Relaxed structures from a DFT study of interstitial Li at the coherent twin boundary on (111) in Si (Fd-3m)

They can include metastable forms, forms that only their symmetry keeps from distorting, and reference structures, such as a clean host or a free molecule. Many lattices were held, and may come from another functional. Learned potentials proposed many of the starting structures, and made any amorphous part.

A periodic cell with the fault and a point defect at one site (1 Li and 288 Si atoms, charge +1), relaxed in r2SCAN:
289
Lattice="11.54 -6.6626 0 0 13.3252 0 0 0 37.7229" pbc="T T T"
Si 5.771 -3.332 2.335
Si 9.617 -3.332 2.334
Si 0.001 -0.001 2.333
Si 3.847 0 2.333
Si 7.695 0 2.335
Si 1.924 3.331 2.334
Si 5.77 3.33 2.335
Si 9.617 3.331 2.335
Si 0.001 6.662 2.333
Si 3.847 6.662 2.335
Si 7.695 6.663 2.333
Si 1.924 9.994 2.335
Si 7.695 -4.443 3.118
Si 1.924 -1.11 3.118
Si 5.77 -1.11 3.115
Si 9.619 -1.111 3.118
Si 0.001 2.22 3.115
Si 3.847 2.22 3.118
Si 7.694 2.221 3.118
Si 1.923 5.551 3.118
Si 5.772 5.552 3.115
Si 9.618 5.553 3.118
Si 0.001 8.882 3.115
Si 3.848 8.883 3.117
Si 1.925 -1.111 5.474
Si 5.767 -1.109 5.469
Si 9.618 -1.11 5.474
Si 0 2.22 5.47
Si 3.848 2.219 5.474
Si 7.694 2.22 5.472
Si 1.923 5.553 5.474
Si 5.774 5.554 5.469
Si 9.616 5.551 5.474
Si 0 8.878 5.469
Si 3.847 8.883 5.472
Si 7.693 8.882 5.474
Si 7.691 -2.22 6.246
Si 3.85 4.443 6.246
Si 0.001 11.1 6.246
Si 9.62 -5.551 6.256
Si 3.847 -2.222 6.257
Si 1.921 1.112 6.256
Si 5.771 1.11 6.257
Si 9.617 1.11 6.257
Si 0.001 4.438 6.256
Si 7.694 4.44 6.257
Si 1.925 7.773 6.257
Si 5.77 7.773 6.257
Si 7.655 -2.2 8.597
Si 1.93 1.105 8.613
Si 5.767 1.113 8.609
Si 9.616 1.105 8.609
Si 0 4.447 8.613
Si 7.698 4.442 8.609
Si 3.885 4.463 8.597
Si 1.925 7.768 8.609
Si 5.773 7.775 8.609
Si 9.611 7.768 8.613
Si 0 11.058 8.597
Si 3.843 11.104 8.609
Si 9.569 -3.305 9.386
Si 3.851 -0.004 9.408
Si 7.69 0.009 9.408
Si 5.781 3.329 9.407
Si 9.61 3.322 9.408
Si 1.972 3.358 9.386
Si 0 6.666 9.408
Si 3.851 6.672 9.408
Si 7.69 6.659 9.408
Si 1.931 9.984 9.408
Si 5.76 9.991 9.407
Si 0.001 13.267 9.386
Li -0.001 2.217 10.582
Si 9.57 -3.305 11.801
Si 3.851 -0.003 11.779
Si 7.69 0.009 11.78
Si 5.781 3.329 11.78
Si 9.61 3.322 11.78
Si 1.971 3.357 11.801
Si 0.001 6.666 11.779
Si 3.851 6.672 11.78
Si 7.69 6.66 11.779
Si 1.931 9.985 11.78
Si 5.76 9.992 11.78
Si 0.001 13.269 11.801
Si 7.656 -2.2 12.59
Si 1.93 1.106 12.574
Si 5.768 1.113 12.578
Si 9.616 1.105 12.578
Si 0.001 4.447 12.574
Si 7.698 4.442 12.578
Si 3.885 4.463 12.59
Si 1.925 7.768 12.578
Si 5.773 7.775 12.578
Si 9.611 7.768 12.574
Si 0 11.059 12.59
Si 3.843 11.104 12.578
Si 9.621 -5.551 14.931
Si 3.848 -2.222 14.93
Si 7.691 -2.219 14.941
Si 1.921 1.112 14.931
Si 5.772 1.111 14.93
Si 9.617 1.111 14.93
Si 0.001 4.438 14.931
Si 3.85 4.443 14.94
Si 7.694 4.441 14.93
Si 1.925 7.773 14.93
Si 5.77 7.773 14.93
Si 0.001 11.101 14.941
Si 1.926 -1.111 15.714
Si 5.767 -1.108 15.718
Si 9.618 -1.109 15.714
Si 0.001 2.221 15.717
Si 3.848 2.219 15.714
Si 7.694 2.221 15.716
Si 1.923 5.553 15.714
Si 5.774 5.554 15.718
Si 9.616 5.552 15.714
Si 0.001 8.879 15.718
Si 3.847 8.883 15.715
Si 7.693 8.882 15.714
Si 7.696 -4.442 18.07
Si 1.924 -1.109 18.07
Si 5.77 -1.11 18.072
Si 9.619 -1.111 18.07
Si 0.001 2.221 18.073
Si 3.847 2.22 18.07
Si 7.694 2.221 18.07
Si 1.923 5.552 18.07
Si 5.772 5.553 18.072
Si 9.618 5.553 18.07
Si 0.001 8.883 18.072
Si 3.848 8.883 18.07
Si 5.771 -3.332 18.853
Si 9.617 -3.331 18.854
Si 0.001 0 18.854
Si 3.847 0 18.855
Si 7.695 0 18.853
Si 1.924 3.331 18.854
Si 5.771 3.331 18.853
Si 9.617 3.332 18.853
Si 0.001 6.662 18.855
Si 3.847 6.662 18.853
Si 7.695 6.663 18.855
Si 1.924 9.994 18.853
Si 5.772 -3.332 21.208
Si 9.618 -3.331 21.21
Si 0.002 0 21.209
Si 3.848 0 21.21
Si 7.695 0 21.208
Si 1.925 3.331 21.21
Si 5.771 3.331 21.208
Si 9.618 3.332 21.208
Si 0.002 6.662 21.21
Si 3.848 6.662 21.208
Si 7.695 6.663 21.21
Si 1.925 9.995 21.208
Si 9.618 -5.552 21.993
Si 3.848 -2.221 21.992
Si 7.695 -2.221 21.992
Si 1.925 1.111 21.993
Si 5.772 1.11 21.992
Si 9.618 1.111 21.992
Si 0.001 4.442 21.993
Si 3.848 4.442 21.992
Si 7.694 4.442 21.992
Si 1.925 7.773 21.992
Si 5.771 7.773 21.992
Si 0.001 11.104 21.992
Si 9.619 -5.552 24.348
Si 3.849 -2.221 24.347
Si 7.695 -2.221 24.347
Si 1.925 1.111 24.348
Si 5.772 1.111 24.347
Si 9.619 1.111 24.347
Si 0.002 4.442 24.348
Si 3.849 4.442 24.347
Si 7.695 4.442 24.347
Si 1.925 7.773 24.347
Si 5.772 7.773 24.347
Si 0.002 11.105 24.347
Si 7.695 -4.442 25.13
Si 1.925 -1.11 25.13
Si 5.772 -1.11 25.13
Si 9.618 -1.11 25.13
Si 0.002 2.221 25.13
Si 3.849 2.221 25.13
Si 7.695 2.221 25.13
Si 1.925 5.552 25.13
Si 5.772 5.552 25.13
Si 9.618 5.552 25.13
Si 0.002 8.884 25.13
Si 3.848 8.884 25.13
Si 7.695 -4.441 27.483
Si 1.926 -1.11 27.483
Si 5.772 -1.11 27.482
Si 9.619 -1.11 27.483
Si 0.002 2.221 27.483
Si 3.849 2.221 27.483
Si 7.695 2.221 27.483
Si 1.925 5.553 27.482
Si 5.772 5.553 27.483
Si 9.619 5.552 27.483
Si 0.002 8.884 27.483
Si 3.849 8.884 27.483
Si 5.772 -3.331 28.269
Si 9.618 -3.331 28.269
Si 0.002 0 28.269
Si 3.849 0 28.269
Si 7.695 0 28.269
Si 1.925 3.332 28.269
Si 5.772 3.332 28.269
Si 9.619 3.332 28.269
Si 0.002 6.663 28.269
Si 3.849 6.663 28.269
Si 7.695 6.663 28.269
Si 1.925 9.994 28.269
Si 5.772 -3.331 30.642
Si 9.618 -3.331 30.642
Si 0.002 0 30.642
Si 3.849 0 30.642
Si 7.695 0 30.642
Si 1.925 3.332 30.642
Si 5.772 3.332 30.642
Si 9.619 3.332 30.642
Si 0.002 6.663 30.642
Si 3.849 6.663 30.642
Si 7.695 6.663 30.642
Si 1.925 9.994 30.642
Si 7.695 -4.441 31.429
Si 1.926 -1.11 31.429
Si 5.772 -1.11 31.429
Si 9.619 -1.11 31.429
Si 0.002 2.221 31.428
Si 3.849 2.221 31.429
Si 7.695 2.221 31.429
Si 1.925 5.553 31.429
Si 5.772 5.553 31.429
Si 9.619 5.553 31.429
Si 0.002 8.884 31.429
Si 3.849 8.884 31.429
Si 7.694 -4.442 33.782
Si 1.925 -1.111 33.782
Si 5.771 -1.111 33.781
Si 9.618 -1.11 33.782
Si 0.001 2.221 33.781
Si 3.848 2.221 33.782
Si 7.695 2.221 33.781
Si 1.925 5.552 33.782
Si 5.771 5.552 33.782
Si 9.618 5.552 33.782
Si 0.001 8.883 33.781
Si 3.848 8.883 33.781
Si 9.618 -5.552 34.563
Si 3.848 -2.221 34.564
Si 7.695 -2.221 34.564
Si 1.925 1.111 34.563
Si 5.772 1.11 34.564
Si 9.618 1.111 34.564
Si 0.002 4.442 34.563
Si 3.848 4.442 34.564
Si 7.695 4.442 34.564
Si 1.925 7.773 34.564
Si 5.771 7.773 34.564
Si 0.001 11.104 34.564
Si 9.618 -5.552 36.918
Si 3.848 -2.221 36.919
Si 7.694 -2.221 36.919
Si 1.924 1.11 36.918
Si 5.771 1.11 36.919
Si 9.618 1.111 36.919
Si 0.001 4.441 36.918
Si 3.847 4.442 36.919
Si 7.694 4.441 36.919
Si 1.924 7.773 36.919
Si 5.771 7.773 36.919
Si 0.001 11.104 36.919
Si 5.771 -3.332 37.702
Si 9.618 -3.332 37.701
Si 0.001 0 37.701
Si 3.847 0 37.701
Si 7.695 0 37.702
Si 1.924 3.331 37.701
Si 5.771 3.331 37.702
Si 9.618 3.332 37.702
Si 0.001 6.662 37.701
Si 3.847 6.662 37.702
Si 7.695 6.663 37.701
Si 1.924 9.994 37.702

A periodic cell with the fault and a point defect at one site (1 Li and 288 Si atoms, charge +1), relaxed in r2SCAN:
289
Lattice="11.54 -6.6626 0 0 13.3252 0 0 0 37.7229" pbc="T T T"
Si 5.769 -3.326 2.332
Si 9.617 -3.326 2.334
Si -0.001 0.005 2.333
Si 3.846 0.005 2.333
Si 7.692 0.004 2.334
Si 1.923 3.336 2.332
Si 5.769 3.336 2.334
Si 9.617 3.337 2.332
Si -0.001 6.668 2.334
Si 3.846 6.668 2.334
Si 7.693 6.667 2.334
Si 1.923 9.999 2.333
Si 7.692 -4.436 3.115
Si 1.923 -1.105 3.114
Si 5.769 -1.106 3.117
Si 9.616 -1.105 3.117
Si 0.001 2.225 3.117
Si 3.845 2.225 3.117
Si 7.694 2.226 3.115
Si 1.923 5.556 3.114
Si 5.77 5.557 3.117
Si 9.617 5.557 3.117
Si 0 8.89 3.117
Si 3.846 8.89 3.117
Si 7.689 -4.435 5.469
Si 1.923 -1.106 5.469
Si 5.77 -1.107 5.473
Si 9.616 -1.106 5.471
Si 0 2.227 5.473
Si 3.846 2.227 5.473
Si 7.697 2.228 5.469
Si 11.538 2.226 5.473
Si 1.923 5.552 5.468
Si 5.77 5.557 5.471
Si 9.615 5.556 5.473
Si 3.848 8.888 5.473
Si 9.614 -5.546 6.245
Si 5.773 1.117 6.246
Si 1.923 7.774 6.246
Si 3.843 -2.214 6.255
Si 7.694 -2.216 6.256
Si 1.923 1.112 6.255
Si 9.616 1.114 6.256
Si -0.001 4.447 6.256
Si 3.847 4.447 6.256
Si 7.692 4.447 6.256
Si 5.77 7.777 6.256
Si 0.003 11.111 6.255
Si 9.577 -5.525 8.596
Si 3.852 -2.22 8.612
Si 7.69 -2.213 8.608
Si 11.538 -2.22 8.608
Si 1.923 1.122 8.611
Si 5.808 1.137 8.596
Si 9.62 1.116 8.608
Si 3.848 4.442 8.608
Si 7.695 4.45 8.608
Si 11.533 4.442 8.612
Si 1.923 7.732 8.596
Si 5.765 7.778 8.608
Si 11.492 -6.631 9.384
Si 5.774 -3.329 9.407
Si 9.612 -3.316 9.407
Si 3.894 0.032 9.384
Si 7.704 0.003 9.407
Si 11.533 -0.004 9.407
Si 1.923 3.341 9.407
Si 5.774 3.346 9.407
Si 9.612 3.334 9.408
Si 3.853 6.658 9.407
Si 7.682 6.666 9.407
Si 1.923 9.942 9.385
Li 1.923 -1.11 10.587
Si 11.492 -6.631 11.799
Si 5.774 -3.329 11.778
Si 9.612 -3.317 11.779
Si 3.893 0.031 11.799
Si 7.704 0.003 11.779
Si 11.533 -0.004 11.779
Si 1.923 3.34 11.778
Si 5.774 3.346 11.779
Si 9.612 3.333 11.778
Si 3.854 6.658 11.779
Si 7.682 6.665 11.779
Si 1.923 9.942 11.8
Si 9.578 -5.526 12.589
Si 3.852 -2.22 12.573
Si 7.69 -2.213 12.578
Si 11.538 -2.221 12.578
Si 1.923 1.121 12.572
Si 5.807 1.136 12.589
Si 9.62 1.116 12.578
Si 3.847 4.442 12.578
Si 7.695 4.449 12.578
Si 11.534 4.442 12.573
Si 1.923 7.733 12.59
Si 5.765 7.778 12.578
Si 9.614 -5.546 14.94
Si 3.843 -2.215 14.93
Si 7.694 -2.216 14.93
Si 1.923 1.111 14.929
Si 5.773 1.116 14.94
Si 9.617 1.114 14.93
Si -0.001 4.447 14.93
Si 3.847 4.446 14.93
Si 7.692 4.446 14.93
Si 1.923 7.774 14.94
Si 5.77 7.776 14.93
Si 0.003 11.11 14.93
Si 7.689 -4.435 15.718
Si 1.923 -1.106 15.716
Si 5.77 -1.108 15.713
Si 9.616 -1.106 15.715
Si 0.001 2.226 15.713
Si 3.845 2.226 15.712
Si 7.697 2.227 15.717
Si 11.538 2.225 15.713
Si 1.923 5.552 15.718
Si 5.77 5.556 15.715
Si 9.615 5.555 15.713
Si 3.848 8.888 15.713
Si 7.693 -4.438 18.072
Si 1.923 -1.107 18.072
Si 5.769 -1.107 18.069
Si 9.617 -1.107 18.07
Si 0.001 2.224 18.069
Si 3.845 2.224 18.069
Si 7.694 2.225 18.072
Si 1.923 5.555 18.072
Si 5.77 5.556 18.07
Si 9.617 5.555 18.069
Si 0 8.889 18.069
Si 3.846 8.889 18.069
Si 5.769 -3.327 18.854
Si 9.617 -3.328 18.852
Si -0.001 0.004 18.853
Si 3.846 0.004 18.853
Si 7.693 0.003 18.852
Si 1.923 3.334 18.854
Si 5.769 3.335 18.852
Si 9.617 3.335 18.855
Si 0 6.667 18.853
Si 3.847 6.667 18.853
Si 7.693 6.666 18.853
Si 1.923 9.998 18.854
Si 5.77 -3.327 21.209
Si 9.617 -3.328 21.208
Si 0 0.004 21.209
Si 3.846 0.003 21.209
Si 7.693 0.003 21.208
Si 1.923 3.335 21.209
Si 5.769 3.335 21.208
Si 9.617 3.335 21.209
Si 0 6.667 21.208
Si 3.847 6.667 21.208
Si 7.694 6.666 21.208
Si 1.923 9.998 21.209
Si 9.616 -5.549 21.992
Si 3.846 -2.217 21.992
Si 7.693 -2.217 21.991
Si 1.923 1.114 21.992
Si 5.77 1.114 21.992
Si 9.616 1.114 21.991
Si 0 4.446 21.991
Si 3.846 4.446 21.991
Si 7.693 4.445 21.991
Si 1.923 7.777 21.992
Si 5.77 7.776 21.992
Si 0 11.108 21.992
Si 9.616 -5.548 24.347
Si 3.846 -2.217 24.347
Si 7.693 -2.217 24.347
Si 1.923 1.114 24.347
Si 5.77 1.114 24.347
Si 9.616 1.114 24.347
Si 0 4.446 24.347
Si 3.846 4.446 24.346
Si 7.693 4.446 24.347
Si 1.923 7.777 24.347
Si 5.77 7.777 24.347
Si 0 11.108 24.347
Si 7.693 -4.438 25.129
Si 1.923 -1.107 25.13
Si 5.77 -1.107 25.129
Si 9.616 -1.107 25.129
Si 0 2.225 25.129
Si 3.846 2.225 25.129
Si 7.693 2.225 25.129
Si 1.923 5.556 25.129
Si 5.769 5.556 25.129
Si 9.616 5.556 25.129
Si -0.001 8.887 25.129
Si 3.846 8.887 25.129
Si 7.693 -4.438 27.482
Si 1.923 -1.106 27.483
Si 5.77 -1.106 27.482
Si 9.616 -1.106 27.482
Si 0 2.225 27.482
Si 3.846 2.225 27.482
Si 7.693 2.225 27.482
Si 1.923 5.556 27.482
Si 5.77 5.556 27.482
Si 9.616 5.556 27.482
Si 0 8.887 27.482
Si 3.846 8.887 27.482
Si 5.77 -3.327 28.268
Si 9.616 -3.327 28.268
Si -0.001 0.004 28.268
Si 3.846 0.004 28.268
Si 7.693 0.004 28.268
Si 1.923 3.335 28.268
Si 5.77 3.335 28.268
Si 9.616 3.335 28.268
Si 0 6.667 28.268
Si 3.846 6.666 28.268
Si 7.693 6.667 28.268
Si 1.923 9.998 28.268
Si 5.769 -3.327 30.642
Si 9.616 -3.327 30.642
Si -0.001 0.005 30.642
Si 3.846 0.005 30.642
Si 7.693 0.005 30.642
Si 1.923 3.336 30.642
Si 5.769 3.336 30.642
Si 9.616 3.336 30.642
Si -0.001 6.667 30.642
Si 3.846 6.667 30.642
Si 7.693 6.667 30.642
Si 1.923 9.998 30.642
Si 7.693 -4.437 31.428
Si 1.923 -1.106 31.428
Si 5.77 -1.106 31.428
Si 9.616 -1.106 31.428
Si 0 2.226 31.428
Si 3.846 2.226 31.428
Si 7.693 2.226 31.428
Si 1.923 5.557 31.428
Si 5.77 5.557 31.428
Si 9.616 5.557 31.428
Si 0 8.888 31.428
Si 3.846 8.888 31.428
Si 7.693 -4.437 33.781
Si 1.923 -1.106 33.78
Si 5.769 -1.106 33.781
Si 9.616 -1.106 33.781
Si -0.001 2.225 33.781
Si 3.846 2.225 33.781
Si 7.693 2.225 33.781
Si 1.923 5.557 33.781
Si 5.769 5.557 33.781
Si 9.616 5.557 33.781
Si -0.001 8.888 33.781
Si 3.846 8.888 33.781
Si 9.616 -5.548 34.563
Si 3.846 -2.216 34.563
Si 7.693 -2.216 34.564
Si 1.923 1.115 34.563
Si 5.769 1.115 34.563
Si 9.616 1.115 34.564
Si -0.001 4.446 34.563
Si 3.846 4.446 34.563
Si 7.693 4.446 34.563
Si 1.923 7.778 34.563
Si 5.77 7.777 34.564
Si -0.001 11.109 34.563
Si 9.616 -5.548 36.918
Si 3.846 -2.216 36.918
Si 7.693 -2.217 36.919
Si 1.923 1.115 36.918
Si 5.769 1.115 36.918
Si 9.616 1.115 36.919
Si -0.001 4.447 36.918
Si 3.846 4.447 36.918
Si 7.692 4.446 36.918
Si 1.923 7.778 36.918
Si 5.77 7.777 36.919
Si -0.001 11.109 36.918
Si 5.769 -3.327 37.7
Si 9.617 -3.327 37.702
Si 0 0.005 37.701
Si 3.846 0.005 37.701
Si 7.692 0.004 37.702
Si 1.923 3.336 37.7
Si 5.769 3.336 37.702
Si 9.616 3.336 37.7
Si -0.001 6.668 37.702
Si 3.846 6.668 37.702
Si 7.693 6.667 37.702
Si 1.923 9.999 37.701

A periodic cell with the fault and a point defect at one site (1 Li and 288 Si atoms, charge +1), relaxed in r2SCAN:
289
Lattice="11.54 -6.6626 0 0 13.3252 0 0 0 37.7229" pbc="T T T"
Li 3.838 2.227 0.77
Si 9.614 -3.329 2.344
Si 7.697 -0.001 2.343
Si 11.537 0.002 2.344
Si 9.619 3.334 2.344
Si 3.847 6.668 2.343
Si 7.696 6.664 2.344
Si 11.536 6.661 2.343
Si 1.924 9.992 2.344
Si 5.77 9.992 2.343
Si 3.847 -0.015 2.352
Si 1.908 3.341 2.352
Si 5.784 3.34 2.352
Si 7.693 -4.441 3.133
Si 11.532 -4.447 3.133
Si 5.78 -1.113 3.133
Si 9.619 -1.111 3.134
Si 7.701 2.215 3.133
Si 1.925 5.564 3.133
Si 5.769 5.563 3.133
Si 9.615 5.552 3.134
Si 0 8.885 3.134
Si 3.847 8.887 3.134
Si 1.914 12.212 3.133
Si 3.846 2.222 3.21
Si 7.694 -4.441 5.488
Si 11.538 -4.439 5.489
Si 5.77 -1.113 5.489
Si 9.616 -1.109 5.488
Si 7.697 2.224 5.489
Si 1.921 5.554 5.489
Si 5.774 5.554 5.489
Si 9.618 5.553 5.488
Si 0.001 8.884 5.488
Si 3.848 8.883 5.488
Si 1.925 12.212 5.489
Si 3.847 2.222 5.551
Si 9.617 -5.552 6.273
Si 3.848 -2.223 6.274
Si 7.695 -2.221 6.273
Si 1.912 1.104 6.282
Si 5.784 1.104 6.282
Si 9.619 1.111 6.273
Si -0.001 4.444 6.274
Si 7.696 4.443 6.274
Si 3.848 4.458 6.282
Si 1.924 7.775 6.273
Si 5.772 7.775 6.273
Si 0 11.104 6.273
Si 9.618 -5.551 8.626
Si 3.848 -2.221 8.627
Si 7.694 -2.221 8.626
Si 1.922 1.109 8.634
Si 5.773 1.11 8.634
Si 9.618 1.111 8.626
Si 0 4.443 8.627
Si 3.848 4.445 8.634
Si 7.695 4.443 8.627
Si 1.924 7.773 8.626
Si 5.771 7.773 8.626
Si 0.001 11.105 8.626
Si 5.772 -3.331 9.413
Si 9.618 -3.331 9.413
Si 3.848 -0.001 9.415
Si 7.697 -0.001 9.416
Si 1.923 3.333 9.415
Si 5.773 3.333 9.415
Si 9.618 3.332 9.413
Si 0.001 6.663 9.413
Si 3.848 6.666 9.416
Si 7.695 6.664 9.413
Si 11.539 6.661 9.416
Si 1.924 9.994 9.413
Si 5.771 -3.331 11.787
Si 9.618 -3.331 11.787
Si 0 0 11.789
Si 3.848 0 11.788
Si 7.695 0 11.789
Si 1.924 3.332 11.788
Si 5.771 3.332 11.788
Si 9.618 3.332 11.787
Si 0.001 6.663 11.787
Si 3.848 6.664 11.789
Si 7.695 6.663 11.787
Si 1.924 9.994 11.787
Si 9.617 -5.552 12.573
Si 3.848 -2.221 12.573
Si 7.694 -2.221 12.573
Si 1.924 1.11 12.574
Si 5.771 1.11 12.574
Si 9.618 1.111 12.573
Si 0 4.442 12.573
Si 3.848 4.442 12.573
Si 7.695 4.442 12.573
Si 1.924 7.773 12.574
Si 5.771 7.773 12.573
Si 0.001 11.104 12.574
Si 9.618 -5.552 14.926
Si 3.848 -2.221 14.926
Si 7.694 -2.221 14.926
Si 1.924 1.11 14.926
Si 5.771 1.111 14.926
Si 9.618 1.111 14.926
Si 0.001 4.442 14.926
Si 3.848 4.442 14.926
Si 7.695 4.442 14.926
Si 1.924 7.773 14.926
Si 5.771 7.773 14.926
Si 0.001 11.104 14.926
Si 7.694 -4.442 15.709
Si 1.924 -1.111 15.708
Si 5.771 -1.111 15.708
Si 9.617 -1.11 15.708
Si 0.001 2.221 15.708
Si 3.848 2.221 15.708
Si 7.694 2.221 15.708
Si 1.924 5.552 15.708
Si 5.771 5.552 15.708
Si 9.618 5.552 15.708
Si 0.001 8.883 15.709
Si 3.848 8.883 15.708
Si 7.694 -4.442 18.063
Si 1.924 -1.111 18.063
Si 5.771 -1.111 18.063
Si 9.618 -1.111 18.063
Si 0.001 2.221 18.063
Si 3.848 2.221 18.063
Si 7.694 2.221 18.063
Si 1.924 5.552 18.063
Si 5.771 5.552 18.063
Si 9.618 5.552 18.063
Si 0.001 8.883 18.063
Si 3.848 8.883 18.063
Si 5.771 -3.332 18.846
Si 9.617 -3.332 18.846
Si 0.001 0 18.846
Si 3.847 0 18.846
Si 7.694 0 18.846
Si 1.924 3.331 18.846
Si 5.771 3.331 18.846
Si 9.617 3.331 18.846
Si 0.001 6.662 18.846
Si 3.847 6.662 18.846
Si 7.694 6.662 18.846
Si 1.924 9.994 18.846
Si 5.771 -3.332 21.201
Si 9.617 -3.332 21.201
Si 0.001 0 21.201
Si 3.847 0 21.2
Si 7.694 0 21.201
Si 1.924 3.331 21.2
Si 5.771 3.331 21.201
Si 9.617 3.331 21.201
Si 0.001 6.662 21.201
Si 3.847 6.662 21.201
Si 7.694 6.662 21.201
Si 1.924 9.994 21.201
Si 9.617 -5.553 21.983
Si 3.847 -2.221 21.983
Si 7.694 -2.221 21.983
Si 1.924 1.11 21.983
Si 5.77 1.11 21.983
Si 9.617 1.11 21.983
Si 0 4.441 21.983
Si 3.847 4.441 21.983
Si 7.694 4.441 21.983
Si 1.924 7.773 21.984
Si 5.77 7.772 21.983
Si 0 11.104 21.983
Si 9.617 -5.553 24.338
Si 3.847 -2.221 24.338
Si 7.694 -2.221 24.338
Si 1.923 1.11 24.338
Si 5.77 1.11 24.338
Si 9.617 1.11 24.338
Si 0 4.441 24.338
Si 3.847 4.441 24.338
Si 7.693 4.441 24.338
Si 1.924 7.773 24.338
Si 5.77 7.773 24.338
Si 0 11.104 24.338
Si 7.693 -4.442 25.121
Si 1.923 -1.111 25.12
Si 5.77 -1.111 25.12
Si 9.617 -1.111 25.12
Si 0 2.22 25.12
Si 3.847 2.22 25.12
Si 7.693 2.22 25.12
Si 1.923 5.552 25.12
Si 5.77 5.552 25.12
Si 9.616 5.551 25.12
Si 0 8.883 25.121
Si 3.847 8.883 25.12
Si 7.693 -4.442 27.474
Si 1.923 -1.111 27.473
Si 5.77 -1.111 27.473
Si 9.617 -1.111 27.474
Si 0 2.221 27.473
Si 3.847 2.22 27.473
Si 7.693 2.221 27.473
Si 1.923 5.552 27.473
Si 5.77 5.552 27.473
Si 9.616 5.552 27.474
Si 0 8.883 27.474
Si 3.847 8.883 27.474
Si 5.77 -3.332 28.26
Si 9.617 -3.332 28.26
Si 0 0 28.258
Si 3.846 -0.001 28.259
Si 7.693 0 28.258
Si 1.923 3.331 28.259
Si 5.77 3.331 28.259
Si 9.616 3.331 28.26
Si 0 6.662 28.26
Si 3.846 6.662 28.258
Si 7.693 6.662 28.26
Si 1.923 9.994 28.26
Si 5.77 -3.332 30.633
Si 9.616 -3.332 30.633
Si 0 0 30.631
Si 3.846 -0.001 30.633
Si 7.692 0 30.631
Si 1.922 3.331 30.633
Si 5.77 3.331 30.633
Si 9.616 3.331 30.634
Si 0 6.663 30.633
Si 3.846 6.662 30.631
Si 7.693 6.663 30.633
Si 1.923 9.993 30.633
Si 7.693 -4.442 31.42
Si 1.923 -1.11 31.419
Si 5.77 -1.11 31.419
Si 9.615 -1.11 31.417
Si 0 2.22 31.419
Si 3.846 2.221 31.416
Si 7.693 2.22 31.419
Si 1.923 5.552 31.419
Si 5.769 5.552 31.419
Si 9.617 5.553 31.417
Si 0 8.883 31.42
Si 3.847 8.882 31.417
Si 7.693 -4.442 33.773
Si 11.536 -4.443 33.772
Si 5.772 -1.112 33.772
Si 9.611 -1.107 33.768
Si 3.846 2.221 33.769
Si 7.695 2.22 33.772
Si 1.922 5.555 33.772
Si 5.769 5.555 33.772
Si 9.621 5.555 33.769
Si -0.001 8.883 33.773
Si 3.846 8.878 33.769
Si 1.92 12.213 33.772
Si 11.536 -2.218 34.543
Si 7.696 4.444 34.544
Si 3.846 11.1 34.544
Si 9.615 -5.552 34.559
Si 7.693 -2.222 34.559
Si 1.924 1.112 34.551
Si 5.768 1.111 34.551
Si 9.617 1.111 34.559
Si 3.846 4.44 34.551
Si 11.539 4.441 34.559
Si 1.922 7.774 34.559
Si 5.77 7.774 34.559
Si 9.619 -5.547 36.913
Si 7.687 -2.219 36.913
Si 11.485 -2.189 36.894
Si 1.909 1.104 36.907
Si 5.782 1.104 36.907
Si 9.612 1.116 36.913
Si 3.845 4.458 36.906
Si 7.743 4.472 36.895
Si 1.921 7.769 36.913
Si 5.771 7.769 36.913
Si 3.845 11.046 36.895
Si 0.004 11.106 36.913
Si 9.601 -3.333 37.712
Si 3.846 -0.074 37.681
Si 7.699 -0.003 37.713
Si 11.534 0.015 37.712
Si 9.63 3.33 37.712
Si 1.854 3.372 37.679
Si 5.834 3.37 37.681
Si 3.846 6.671 37.713
Si 7.697 6.677 37.712
Si 11.533 6.66 37.713
Si 1.913 9.984 37.712
Si 5.778 9.984 37.712
